Formula, Case, Functional, Electronic density of states near the Fermi level (within about 0.4 eV) [states/eV per atom]
ThSi2-type YSi2, "silver incorporated on the silicon sublattice (Ag_Si), on 1 of 20 sublattice sites", DFT-PBEsol, 0.404